Calculations on the (110) surface of ZrIrNiAl (F-43m) (4.4 Å film) with r2SCAN meta-GGA yield a DOS within ~0.2 eV of E_F of 0.786 states/eV per atom.
With GGA-PBEsol, we obtain for the CuIrO4(110) surface (No. 109) (8.8 Å thick) a DOS within ~0.2 eV of E_F of 0.739 states/eV per atom.
Calculations on the (11-20) surface of Au2AgZn (R-3m) (5.8 Å film) with r2SCAN meta-GGA yield a mean NN distance of 2.634 Å, a z_max − z_min of the slab's atomic positions of 4.324 Å and a separation of the closest pair of atoms of 2.564 Å.
With revPBE0, we obtain for Mg8PSe7 (Immm) (close pair) (remark: doubtful: it includes the strain energy of another functional's geometry) a pair interaction energy E_int (negative values indicate attraction) of -0.727 eV.
Calculations on Zr3Ba2O8 (No. 12) with MACE-MPA-0+D3(BJ) (machine-learned potential) yield a Hill shear modulus of 36.17 GPa, a Young's modulus (Voigt–Reuss–Hill average) of 96.99 GPa, an isotropic Poisson ratio (VRH) of 0.341, a longitudinal wave speed c_L in a polycrystal of 5.412 km s⁻¹, a polycrystalline transverse sound velocity of 2.660 km s⁻¹ and an elastic Debye temperature θ_D of 346.6 K.
Calculations on a neutral vacancy on the rhodium sublattice (V(Rh)) (site 3 of 3) in AlRh4La2Ge3 (No. 115) (30-atom supercell, referenced to the pure elements) with r2SCAN+D3(BJ)-ATM+SOC (remark: doubtful: it includes the strain energy of another functional's geometry) yield an energy of formation of 1.82 eV.
With GGA-PBEsol, we obtain for Mg5NbO6 (C2/m) a formation energy from the elements of -2.35 eV per atom.
With optB88-vdW, we obtain for a neutral yttrium-on-scandium antisite defect (Y(Sc)) (site 2 of 2) in Sc7YN8 (No. 225) (32-atom supercell, referenced to the pure elements) (remark: doubtful: it includes the strain energy of another functional's geometry) an energy of formation of 1.21 eV.
Calculations on a neutral C interstitial in La3ScSn12 (P4/mmm) (32-atom cell) with r2SCAN meta-GGA yield a DOS within ~0.4 eV of E_F of 0.513 states/eV per atom.
With GGA-PBEsol, we obtain for the Mo4W8V(10-11) surface (No. 166) (11.4 Å thick) an E_vac − E_F of 4.17 eV.
With GGA-PBEsol, we obtain for Au2SrSiSe4 (No. 23) a polycrystalline transverse sound velocity of 1.137 km s⁻¹ and an elastic Debye temperature θ_D of 130.0 K.
With vdW-DF3-opt2, we obtain for AuAgLa4Li2O4Se4 (No. 121) an effective mass of electrons of 0.26 m0.
With GGA-PBEsol, we obtain for Ir3Ru (No. 221) a DOS within ~0.4 eV of E_F of 0.885 states/eV per atom.
With r2SCAN+D3(BJ), we obtain for Mo2Ta2SSe6I (No. 6) (pair in the close arrangement) a pair interaction energy E_int (negative values indicate attraction) of 0.202 eV.
Calculations on a substitutional palladium impurity at the gold site (Pd(Au)) in Au2Mg2Ca (No. 10) (1 out of 12) with r2SCAN+rVV10 yield a substitutional energy of 0.04 eV.
With r2SCAN+D4, we obtain for InSbS (No. 12) (remark: doubtful: it includes the strain energy of another functional's geometry) a formation energy from the elements of -0.47 eV per atom.